{"formula": "MoIrAl", "sg": "Imma", "case": "(001) surface, 11.2 Å film", "xc": "r²SCAN+SOC", "DOS near E_F (about ±0.2 eV) [states/eV per atom]": 0.514}
{"formula": "rhombohedral LaYSeS (11-20) surface", "sg": "R3m", "case": "8.0 Å film", "xc": "r2SCAN", "DOS near E_F (about ±0.2 eV) [states/eV per atom]": 0.613}